Formula, Case, Method, Remark, Result
germanium, "Zn interstitial, ground-state structure at each charge state q", HSE06, -, "principal value of the isotropic elastic dipole tensor, P, for q = +2 and EF = E_VBM (positive = expansive) 7.6 eV"
neutral Ga atom interacting with a neutral Bi atom in vacuum, "lowest state found, E(AB) − E(A) − E(B)", scalar-relativistic r²SCAN, not checked against measurements, interaction energy ΔE_int at 0.8 Å 570.1 eV; interaction energy ΔE_int at 0.9 Å 349.0 eV; interaction energy ΔE_int at 1 Å 215.0 eV
cyclo[CH2CH2CH2CHCHCH] surface species on molybdenum (321), -, rev-vdW-DF2, -, net atoms-in-molecules (AIM) charge of the adsorbate -0.72 e; ΔΦ upon adsorption (1 adsorbate per 1.11 nm²) -0.46 eV; harmonic ν_max of the adsorbate 3056 1/cm
oxidative addition RhCl(CO)2(g) + N2H4(g) → Rh(NH2)2Cl(CO)2(g), -, ωB97X-D3(BJ), spin-contaminated, "ΔS‡(298 K, 1 bar) relative to separated reactants on the singlet surface -174.8 J/(mol K); ZPE correction to the singlet barrier height measured from the isolated reactants -3.8 kJ mol⁻¹"